Q: What does DFT (r2SCAN) give for yttrium francisite (YCu3O2(SeO3)2Cl)?
A: The first peak position above the first inflection point is -1.2 eV.

Task: estimate the DFT (r2SCAN) result for potassium nickel(IV) periodate in P312, trigonal.
Answer: first peak position above the first inflection point 0.4 eV

Task: estimate the DFT (r2SCAN) result for Ni5(SeO3)4Br2 in P-1, triclinic.
Answer: first peak position above the first inflection point 0.5 eV

Q: What does DFT (r2SCAN) give for Ba4N2Cl5 in Immm, orthorhombic?
A: The first peak position above the first inflection point is 0.4 eV.

Q: What does DFT (r2SCAN) give for Cu6CoO8Cl in Fm-3m, cubic?
A: The first peak position above the first inflection point is 0.7 eV.

Q: What does DFT (r2SCAN) give for ZrSBr in Pmmn, orthorhombic (element: S, hole: whole)?
A: The first peak position above the first inflection point is 2.9 eV.

Q: What does DFT (r2SCAN) give for nitrosyl bromide in P21/c, monoclinic?
A: The first peak position above the first inflection point is 0.4 eV.